{"compound": "tetragonal Hg2SiTe4", "space_group": "I-4, No. 82", "method": "r2SCAN with spin-orbit coupling", "share of the conduction edge's spins on one axis in r2SCAN [%]": 50, "spin splitting at the conduction edge in r2SCAN [meV]": 2, "spin splitting at the valence edge in r2SCAN [meV]": 1, "split-off energy of the valence edge in r2SCAN [eV]": 0.752, "linear coefficient of the conduction edge's spin splitting in r2SCAN [eV Å]": 0.31}
{"compound": "tetragonal MgIn2Te4", "space_group": "I-4, No. 82", "method": "r2SCAN with spin-orbit coupling", "share of the conduction edge's spins on one axis in r2SCAN [%]": 50, "spin splitting at the conduction edge in r2SCAN [meV]": 1, "spin splitting at the valence edge in r2SCAN [meV]": 2, "split-off energy of the valence edge in r2SCAN [eV]": 0.783, "Rashba coefficient of the conduction edge in r2SCAN [eV Å]": 0.18}
{"compound": "orthorhombic PbHfO3", "space_group": "Amm2, No. 38", "method": "r2SCAN with spin-orbit coupling", "share of the conduction edge's spins on one axis in r2SCAN [%]": 50, "valley splitting of the valence edge in r2SCAN [meV]": 0.000}
{"compound": "rhombohedral BiInSe2S", "space_group": "R3m, No. 160", "method": "r2SCAN with spin-orbit coupling", "share of the conduction edge's spins on one axis in r2SCAN [%]": 50, "spin splitting at the conduction edge in r2SCAN [meV]": 104, "share of the valence edge's spins on one axis in r2SCAN [%]": 50, "spin splitting at the valence edge in r2SCAN [meV]": 126, "linear coefficient of the conduction edge's spin splitting in r2SCAN [eV Å]": 1.43}
{"compound": "tetragonal AgInTe2", "space_group": "P-4m2, No. 115", "method": "r2SCAN with spin-orbit coupling", "share of the conduction edge's spins on one axis in r2SCAN [%]": 50, "spin splitting at the conduction edge in r2SCAN [meV]": 3, "spin splitting at the valence edge in r2SCAN [meV]": 7, "linear coefficient of the conduction edge's spin splitting in r2SCAN [eV Å]": 0.67, "linear coefficient of the valence edge's spin splitting in r2SCAN [eV Å]": 1.01}
{"compound": "HgInGaTe4", "space_group": "I-4", "method": "r2SCAN with spin-orbit coupling", "share of the conduction edge's spins on one axis in r2SCAN [%]": 50, "overall share of the conduction edge's spins on one axis in r2SCAN [%]": 50, "valley splitting of the valence edge in r2SCAN [meV]": 0.000}
{"compound": "tetragonal Cu3GaTe2I2", "space_group": "P-4m2, No. 115", "method": "r2SCAN with spin-orbit coupling", "share of the conduction edge's spins on one axis in r2SCAN [%]": 50, "spin splitting at the conduction edge in r2SCAN [meV]": 2, "spin splitting at the valence edge in r2SCAN [meV]": 1, "split-off energy of the valence edge in r2SCAN [eV]": 0.418, "linear coefficient of the conduction edge's spin splitting in r2SCAN [eV Å]": 0.30}
{"compound": "trigonal ZnGeTe2", "space_group": "P3m1, No. 156", "method": "r2SCAN with spin-orbit coupling", "share of the conduction edge's spins on one axis in r2SCAN [%]": 50, "spin splitting at the conduction edge in r2SCAN [meV]": 5, "spin splitting at the valence edge in r2SCAN [meV]": 254, "linear coefficient of the conduction edge's spin splitting in r2SCAN [eV Å]": 0.36, "valley splitting of the valence edge in r2SCAN [meV]": 0.000}
{"compound": "TlPbSF", "space_group": "R3m", "method": "r2SCAN with spin-orbit coupling", "share of the conduction edge's spins on one axis in r2SCAN [%]": 86, "spin splitting at the conduction edge in r2SCAN [meV]": 14, "share of the valence edge's spins on one axis in r2SCAN [%]": 50, "spin splitting at the valence edge in r2SCAN [meV]": 3, "Rashba coefficient of the conduction edge in r2SCAN [eV Å]": 0.34}
{"compound": "trigonal PbZn4Te5", "space_group": "P3m1, No. 156", "method": "r2SCAN with spin-orbit coupling", "share of the conduction edge's spins on one axis in r2SCAN [%]": 50, "spin splitting at the conduction edge in r2SCAN [meV]": 3, "share of the valence edge's spins on one axis in r2SCAN [%]": 50, "spin splitting at the valence edge in r2SCAN [meV]": 97, "linear coefficient of the conduction edge's spin splitting in r2SCAN [eV Å]": 0.29}